DFT results

AuAlSeS (space group Cm, no. 8) was studied in r2SCAN, where its volume equals 21.1 Å³ per atom. Within vdW-DF-C09, ordered RbLiZn$_{0.5}$Cd$_{0.5}$Se$_{2}$ (space group C222, no. 21) is found to have a volume of 24.8 Å³ per atom.